DFT results

## ordered Cd<sub>0.25</sub>Mg<sub>0.75</sub>S<sub>0.5</sub>Se<sub>0.5</sub> [Cmm2, #35]
PET-OMat-S (machine-learned potential) results
Θ<sub>D</sub> (elastic): 256.8 K

## ordered PbTe<sub>0.25</sub>S<sub>0.25</sub>Se<sub>0.5</sub> [I4/mmm, #139]
MACE-MPA-0 (machine-learned potential) results
Θ<sub>D</sub> (elastic): 172.2 K

## Pb4Te3Se [Pm-3m]
GFN1-xTB (tight binding) results
Θ<sub>D</sub> (elastic): 246.6 K

## SnSiGeO<sub>6</sub> [P1, #1]
MACE-MPA-0 (machine-learned potential) results
Θ<sub>D</sub> (elastic): 315.1 K

## ordered Si<sub>1.5</sub>Ge<sub>0.5</sub>C [Cc, #9]
PET-OMat-S (machine-learned potential) results
Θ<sub>D</sub> (elastic): 760.7 K

## Na<sub>2</sub>ClF [P4/mmm, #123]
MACE-MPA-0 (machine-learned potential) results
Θ<sub>D</sub> (elastic): 345.5 K

## CSi<sub>5</sub> [C2/m, #12]
MACE-MPA-0 (machine-learned potential) results
Θ<sub>D</sub> (elastic): 550.6 K

## In2GaPAs2 [Imm2]
MACE-MPA-0 (machine-learned potential) results
Θ<sub>D</sub> (elastic): 252.8 K

## Ni<sub>8</sub>TiGeSi<sub>6</sub> [R3, #146]
SevenNet-0 (machine-learned potential) results
Θ<sub>D</sub> (elastic): 282.8 K

## Ti<sub>2</sub>N<sub>2</sub>O [Cmc2<sub>1</sub>, #36]
DFT (PBE) results
Θ<sub>D</sub> (elastic): 427.1 K

## MgCd2SeTe2 [P3m1]
DFT (PBE) results
Θ<sub>D</sub> (elastic): 176.0 K

## ZnCdHfGeO<sub>6</sub> [R3, #146]
MACE-MPA-0+D3(BJ) (machine-learned potential) results
Θ<sub>D</sub> (elastic): 502.1 K